Computed values

Formula, Case, Functional, Remark, d_min(N_ads-Ta_surf) [Å]
"SiMe3(NHSiMe3) adsorbed on bare θ-TaN(0001), ending in Ta", "non-dissociative adsorption, θ = 1.12 nm⁻²", rev-vdW-DF2, "the surface is metastable, as it has a lower form; at best metastable, as a reacted form is lower in r2SCAN+rVV10", 2.55
HfCp(NMe2)3 adsorbed on bare Ta(110), "non-dissociative adsorption, θ = 0.81 nm⁻²", vdW-DF2, -, 2.34